CeP2S6 (space group P42/m) by r2SCAN+rVV10 → mean Bader basin volume (Ce) 18.1 Å³, mean Bader basin volume (P) 10.5 Å³, mean Bader basin volume (S) 30.5 Å³
CaRu6As4 (space group P-6m2) by r2SCAN meta-GGA → plasma frequency 3.07 eV, rms Fermi velocity 3.53 ×10⁵ m/s, resistivity times mean free path 19.3 ×10⁻¹⁶ Ω m², lowest plasma frequency 2.61 eV, highest plasma frequency 3.83 eV, resistivity times mean free path along best axis 12.2 ×10⁻¹⁶ Ω m²